Au2Zn3Cu3 in #47, 1 + 1 superlattice; PET-OMat-S (machine-learned potential); bulk modulus K: 119 GPa
MoWV8 in #83, 1 + 1 superlattice; MACE-MPA-0 (machine-learned potential); bulk modulus K: 207 GPa
VNiGe in P-6m2; PBEsol (remark: doubtful: two programs disagree under PBEsol); optical extinction coefficient at a wavelength of 589 nm: 2.311
Ca2PdIrIn in #47, 1 + 1 superlattice; PBEsol; average volume per atom: 22.0 Å3/atom